Simulation summary

compound & space group & system & theory & minimum distance between the two antimony atoms [Å] \\
\hline
Ta$_4$SbS$_7$ & C2/m, No. 12 & near configuration & rVV10 & 2.808 \\